1. TiMo4STe9 [Cm, monoclinic]: GAM density of states within about 0.4 eV of the Fermi level 0.406 states/eV per atom
2. Al3Pd4Hf [R-3m, rhombohedral], -3% biaxial strain in the (0001) plane: HSE06 density of states within about 0.2 eV of the Fermi level 0.411 states/eV per atom